DFT results

HBr/GaN(10-10) (1.0 molecules nm⁻² adsorbed on the clean surface), surface unit cell of 0.99 nm² by rev-vdW-DF2//r2SCAN+rVV10 => ΔE_vac vs. the unmodified surface (referenced to the potential deep in the slab) 0.40 eV
Si(100) slab with S surface coverage of 13.5 atoms per square nanometre, built from the bare p(2×2) surface with buckled dimers, surface unit cell of 1.18 nm² by RPBE//r2SCAN+rVV10 (remark: a rebuilt layer, which a real surface needn't reach; r2SCAN+rVV10 missed its lab check on level shifts) => ΔE_vac vs. the unmodified surface (referenced to the potential deep in the slab) 0.32 eV